InGaZnO<sub>4</sub> (#10), N-for-O substitution complexed with a W-for-In substitution (N<sub>O</sub>–W<sub>In</sub>), row-type Ga/Zn arrangement, net charge: +2, defect symmetry: Cs by HSE06 at r2SCAN's lattice → bond length r(N–W) in the defect centre 1.778 Å